Computed values

Pt5Zn (P4/mmm), (110) surface, 9.7 Å film by PBEsol => work function Φ 5.56 eV
(10-10)-oriented Zr2MoB6 surface (P6/mmm), thickness t = 18.6 Å by SG4 => work function Φ 4.04 eV
IrSn (P-3m1), Zn substituting for Sn, 1 in 18 by LDA (remark: doubtful: it includes the strain energy of another functional's geometry) => substitution energy E_sub 1.41 eV
(001)-oriented FrCdI3 surface (C2/m), thickness t = 12.2 Å by MS1 (remark: doubtful: it includes the strain energy of another functional's geometry) => surface energy γ 0.04 J m-2